Calculated properties

When Sc substituting for Ti (next to 10 Pd and 4 Ti) in Ti3Pd5 [P4/mmm] (1 in 12) is calculated with PBEsol, the N(E) within ~0.4 eV of EF is 0.772 states/eV per atom. We ran PBEsol on a neutral W vacancy (next to 4 Ge and 6 Si) in monoclinic WNbGeSi3 [Pm] (periodic cell with 24 atoms) and found that its N(E) within ~0.4 eV of EF is 0.396 states/eV per atom. When Ir3CoCu2Al6 [Amm2] is calculated with PBEsol, the N(E) within ~0.4 eV of EF is 0.354 states/eV per atom. We ran LDA on a neutral C-on-Mo antisite (site 1 of 2) in trigonal MoSi2C3 [P3m1] (periodic cell with 48 atoms) and found that its N(E) within ~0.4 eV of EF is 0.253 states/eV per atom. We ran r2SCAN on Nb-site Ti in cubic intermetallic NbRu2Al [Fm-3m] (1 in every 8 substituted) (remark: doubtful) and found that its N(E) within ~0.4 eV of EF is 0.154 states/eV per atom. We ran LDA on BaCaAl2Ga6 [C222] and found that its N(E) within ~0.4 eV of EF is 0.287 states/eV per atom. We ran GFN1-xTB (tight binding) on a neutral S vacancy in hexagonal MoNbS2Se2 [P-6m2] (periodic cell with 24 atoms) (remark: doubtful: it relaxed to a cell whose proportions differ from the given one's by over 8%) and found that its N(E) within ~0.4 eV of EF is 0.529 states/eV per atom. We ran r2SCAN on triclinic intermetallic La9Pd5Pt [P1] and found that its N(E) within ~0.4 eV of EF is 0.974 states/eV per atom and its ΔE_mix vs. R-3 La3Pt2 and R-3 La3Pd2 is -1.369 meV per atom. We ran PBEsol on Ni substituting for Cu in CoCuAl3 [P3m1] (1 in 6) and found that its N(E) within ~0.4 eV of EF is 0.345 states/eV per atom. When Al-site Hg in hexagonal tantalum aluminum carbide (Ta4AlC3) [P63/mmc] (25% Hg doping) is calculated with r2SCAN, the N(E) within ~0.4 eV of EF is 0.279 states/eV per atom.